Benchmark for Ca2Hg (Pnma)

Formation energy
- expt.: -120 kJ/mol, or -0.415 eV/atom (formation enthalpy, 298 K, Knudsen effusion mass spectrometry)
- calculated, r2SCAN+rVV10: -0.448 eV/atom
- calculated, DFT-r2SCAN: -0.449 eV/atom